Simulation summary

Crystal  Space group  Method  V/N [Å³/atom]
orthorhombic Al$_5$Co$_3$GeNi$_3$  Cmm2, orthorhombic  PBEsol  11.6
hexagonal In$_2$Pd$_6$Sc  P$\bar{6}$2m, hexagonal  r2SCAN-L  17.0